Calculations on the initial uptake of tris(acetylacetonato)ruthenium with no inhibitor on pristine Ru(0001) compared to a-TiO2 with a surface OH density of 4.1 per nm² (p_precursor = 10 Pa) with transition-state theory on r2SCAN+rVV10 (no better than guessing on published processes) (remark: this method missed its lab check on sticking probabilities; first steps on ideal surfaces, not a film's selectivity; one patch of a glass that a learned potential made; this approach missed its lab check on selectivity; uptake on Ru(0001) may be too high; uptake on TiO2 may be too high) yield a log10 of the uptake rate ratio of Ru(0001) to TiO2 at 250 °C of 5.8 and a log10 of the uptake rate ratio of Ru(0001) to TiO2 at 350 °C of 6.1.